crystal	system	theory	remark	core-level C 1s binding-energy shift (relative to C bonded to 2 O and C in gaseous tBuCOOH) [eV]
dehydrated a-SiO₂ surface carrying free OH groups (1.4 per nm²) alongside strained, exposed Si atoms	C atom (bonded to 2 O and C) of intact adsorbed tBuCOOH, surface coverage 0.69 nm⁻²	PBEsol ΔSCF on r²SCAN+rVV10 geometries	not checked against measurements; one small patch, and a learned potential made the glass; the surface is metastable, as it has a lower form; at best metastable, as a reacted form is lower; less sure, as electrons probably drifted into a level that the hole pulls down	0.94